Computed values

| formula | space group | theory | modulus of rigidity [GPa] | elastic modulus [GPa] | Poisson ratio (ν) | density [g/cc] | bulk modulus under hydrostatic loading [GPa] | universal anisotropy index A^U | experiment |
|---|---|---|---|---|---|---|---|---|---|
| monoclinic Fe₂TaTe₃ | P2₁/m | r²SCAN+rVV10 | 21.6 | 53.1 | 0.23 | 7.83 | 28.4 | 2.7 | - |
| tetragonal PtHg₂ | P4/mmm | r2SCAN meta-GGA | 28.9 | 79.0 | 0.37 | 14.8 | 96.6 | 2.3 | density = 15.6 g/cm³ (PtHg2 type, tetragonal, calculated from lattice parameters) |
| rhombohedral Sr₂Mg₁₆Zn | R3m | r2SCAN meta-GGA | 23.3 | 57.2 | 0.22 | 2.18 | 34.6 | 0.13 | - |
| orthorhombic La₂CuSbS₅ | Ima2 | r2SCAN meta-GGA | 36.1 | 91.4 | 0.27 | 5.31 | 64.5 | 0.23 | - |
| C13H9AgN4O3 | Cc | r²SCAN+rVV10 | 7.6 | 20.1 | 0.31 | 2.14 | 16.4 | 4.5 | - |
| tetragonal La₂HfPt₄Si₃ | P4̄m2 | r2SCAN meta-GGA | 42.3 | 116 | 0.37 | 11.4 | 145 | 0.58 | - |
| LaCuAsO | P4/nmm | r2SCAN meta-GGA | 41.8 | 107 | 0.29 | 6.77 | 79.8 | 0.68 | - |
| Y6InSe5 | C2/m | r²SCAN+rVV10 | 44.7 | 112 | 0.26 | 5.84 | 76.4 | 1.5 | - |
| orthorhombic BaMgPdGa₂ | Imm2 | r2SCAN meta-GGA | 23.0 | 60.7 | 0.32 | 5.92 | 56.3 | 0.68 | - |
| Ti3ZnC2 | P63/mmc | r2SCAN meta-GGA | 102 | 250 | 0.23 | 5.14 | 153 | 0.45 | - |
| orthorhombic Mg₂Pt₄Si₃ | Cmce | r2SCAN meta-GGA | 45.9 | 126 | 0.37 | 10.8 | 165 | 1.6 | - |
| monoclinic Au₂P₃ | C2/m | r2SCAN meta-GGA | 35.6 | 95.0 | 0.33 | 8.42 | 89.4 | 2.0 | - |
| tetragonal TiRu₄Ga₃ | I4/mmm | r2SCAN meta-GGA | 108 | 280 | 0.30 | 10 | 230 | 0.10 | - |
| tetragonal Ti₄CuGa₃ | P4/mmm | r2SCAN meta-GGA | 76.6 | 192 | 0.25 | 6.36 | 129 | 0.58 | - |
| La3Ga5SnO14 | P321 | r2SCAN meta-GGA | 47.3 | 127 | 0.35 | 6.00 | 137 | 0.40 | - |
| tetragonal Mg₂In₈Ga | P4/mmm | r2SCAN meta-GGA | 6.1 | 17.6 | 0.43 | 6.36 | 44.5 | 1.5 | - |
| monoclinic Y₂Ni₂Ge | C2/c | r2SCAN meta-GGA | 38.5 | 103 | 0.33 | 6.74 | 102 | 0.29 | - |
| orthorhombic WPd₄Ag | Pmmm | r2SCAN meta-GGA | 74.5 | 198 | 0.33 | 13 | 190 | 0.88 | - |
| C11H7Co2N3O7 | P-1 | r²SCAN+rVV10 | 20.6 | 53.1 | 0.29 | 2.31 | 31.5 | 3.4 | - |
| monoclinic Y₆Si₂Te₃S | C2/m | r²SCAN+rVV10 | 46.1 | 114 | 0.23 | 5.27 | 71.5 | 0.86 | - |
| Na3BiMg2O6 | C2/m | r2SCAN meta-GGA | 69.3 | 169 | 0.22 | 5.09 | 98.5 | 0.23 | - |
| Fe7(PO4)6 | P-1 | r²SCAN+U | 57.1 | 148 | 0.29 | 3.84 | 116 | 0.27 | - |
| FePt6Zn | P4/mmm | r2SCAN meta-GGA | 83.5 | 224 | 0.34 | 18.2 | 241 | 0.41 | - |
| Mg3Rh4Si | I4/mmm | r2SCAN meta-GGA | 84.9 | 216 | 0.27 | 7.66 | 157 | 0.02 | - |